First-principles data

crystalline molybdenum mononitride in contact with amorphous hafnium oxide by r²SCAN (remark: a learned potential made the glass) -> work function of the parted electrode 3.716 eV, unrelaxed work of separation 2.078 J/m²
LaAl0.5Sc0.5O3/PbTiO3 on SrTiO3(001) by a dielectric-dependent hybrid + spin-orbit coupling -> hole barrier from the first layer into the second -1.267 eV, calculated first layer's gap 6.456 eV, calculated second layer's gap 2.410 eV
dirhodium phosphide on a 6H-SiC(0001) substrate by r2SCAN with HSE06 band edges (remark: this method failed its lab check) -> electron barrier 0.86 eV, hole barrier 2.05 eV
tantalum on a gallium phosphide (110) substrate by r²SCAN -> interface energy -0.18 J/m²
titanium disilicide (111) (Fddd)/trirutile magnesium antimonate (100) stack by r2SCAN+rVV10 -> shortest distance across 1.63 Å, interface dipole -1.46 eV
amorphous Hf2Nb2O9 on a 4H-SiC substrate by dielectric-dependent PBE0 (remark: a learned potential made the glass) -> calculated insulator gap 5.486 eV
crystalline Mo3ZrC4 in contact with amorphous hafnium silicate by r²SCAN (remark: a learned potential made the glass; this method failed its lab check) -> effective work function 4.360 eV
Fe(110) on HfN(110) (rock salt structure) by r2SCAN+rVV10 -> work of separation 3.85 J/m², work of adhesion (at most twice the metal's surface energy) 3.85 J/m², contact angle 69 degrees, spacing 2.14 Å
silica(101) (I-42d) deposited on rhombohedral sodium nitrate (0001) by r2SCAN+rVV10 with HSE06 band edges -> valence offset (film less substrate) -1.67 eV, conduction offset (film less substrate) 1.02 eV
delafossite PtCoO2(11-20)/zircon-type zirconium silicate (110) stack by r2SCAN+rVV10 (remark: this method failed a lab check: work of separation) -> work of separation 0.89 J/m²
Sn-terminated strontium stannate (010) covered by cadmium(0001) by r2SCAN+rVV10 with HSE06 band edges -> electron barrier 0.66 eV
tetragonal copper indium diselenide (103) deposited on tetragonal silver gallium sulfide (103) by HSE06 (remark: not checked against measurements) -> valence offset (film less substrate) 0.78 eV, conduction offset (film less substrate) -0.76 eV
hexagonal niobium diselenide (0001) contact on silica(001) (P4_12_12) by r2SCAN+rVV10 with HSE06 band edges (remark: this method failed a lab check: a barrier's change between two metals on one substrate) -> electron barrier 3.47 eV, hole barrier 4.09 eV
cubic iridium(111)/cubic calcium oxide (100) stack by r2SCAN+rVV10 -> shortest distance across 2.32 Å, interface dipole 2.93 eV
hexagonal Ti2GaC(0001)/cubic gallium phosphide (110) stack by r2SCAN+rVV10 -> shortest distance across 2.43 Å, interface dipole 0.21 eV
ML germanium selenide/titanium(10-10) interface by r2SCAN+rVV10 with HSE06 band edges (remark: the sheet didn't stay whole; this method failed a lab check: a barrier's change between two contacts, against spectra) -> electron barrier 0.898 eV, hole barrier 0.972 eV
VCoSi on GaAs(001) by r²SCAN -> interface energy 1.92 J/m²
cubic gallium nitride (110) deposited on cubic germanium telluride (100) by r2SCAN+rVV10 with HSE06 band edges -> valence offset (film less substrate) -2.37 eV, conduction offset (film less substrate) 0.35 eV
HfSn on a boron arsenide (001) substrate by r2SCAN with HSE06 band edges (remark: this method failed its lab check) -> electron barrier 1.12 eV, hole barrier 0.64 eV
YAg on a SiGe(100) substrate by r²SCAN -> interface energy -0.73 J/m²
monoclinic hafnium triselenide (001) deposited on monoclinic yttrium niobate (010) by r2SCAN+rVV10 with HSE06 band edges -> valence offset (film less substrate) 2.52 eV, conduction offset (film less substrate) -1.83 eV
ferroelectric orthorhombic hafnium oxide (110) deposited on tetragonal barium titanate (110) by r2SCAN+rVV10 with HSE06 band edges -> valence offset (film less substrate) -0.03 eV, conduction offset (film less substrate) 2.73 eV
Si→P substitution at the PdSi(001)/Si(111) junction interface, at a coverage of 1.3 × 10¹⁴ atoms cm⁻² by r²SCAN (remark: a nearly equal site gives another shift; the reference site may not be converged; an idealized interface; this method failed its lab check) -> segregation energy (from the interior of Si) -0.69 eV, segregation energy (from the interior of PdSi) -0.97 eV, partition energy (inside PdSi less inside Si) 0.28 eV
monoclinic Ni3Sn4(100) contact on α-BiNbO4(100) by r2SCAN+rVV10 with HSE06 band edges (remark: this method failed a lab check: a barrier's change between two metals on one substrate) -> electron barrier 1.24 eV, hole barrier 2.90 eV
tantalum digermanide on a gallium nitride (10-10) substrate by r²SCAN -> interface energy 1.57 J/m²
In0.1875Ga0.8125P/Al0.3125Ga0.6875As0.8125P0.1875 on GaAs(001) by HSE06 + spin-orbit coupling -> electron barrier from the first layer into the second 0.146 eV, hole barrier from the first layer into the second -0.130 eV, calculated first layer's gap 1.849 eV, calculated second layer's gap 1.864 eV
Sn in place of Al or Ga at the interface of AlAs on GaAs(001), 1.56×10¹⁴ per cm² by r²SCAN -> segregation energy (from the interior of GaAs) -0.04 eV, segregation energy (from the interior of AlAs) 0.02 eV, partition energy (inside AlAs less inside GaAs) -0.06 eV
orthorhombic platinum silicide (100)/tin selenide (010) (Cmcm) stack by r2SCAN+rVV10 (remark: this method failed a lab check: work of separation) -> work of separation 1.05 J/m²
titanium disilicide on a Ga2AsSb(110) substrate by r2SCAN with HSE06 band edges (remark: this method failed a lab check: a barrier's change between two contacts on one III–V crystal; this method failed a lab check: a barrier's change between two nitrides or other such compounds on Si or Ge) -> electron barrier 0.12 eV, hole barrier 0.29 eV
Si0.96875Sn0.03125/Si0.5Ge0.5 heterojunction, coherently strained to (001)-oriented Si by HSE06 + spin-orbit coupling -> electron barrier from the first layer into the second 0.192 eV, hole barrier from the first layer into the second -0.382 eV, calculated first layer's gap 0.971 eV, calculated second layer's gap 0.781 eV
chalcopyrite-type CuPN2(100) deposited on orthorhombic magnesium tetraboride (100) by r2SCAN+rVV10 with HSE06 band edges -> valence offset (film less substrate) -2.01 eV, conduction offset (film less substrate) 0.60 eV
crystalline HfZrN2 in contact with amorphous zirconia, interfacial oxygen 4.5 nm⁻² by r²SCAN (remark: a learned potential made the glass) -> work function of the parted electrode 5.498 eV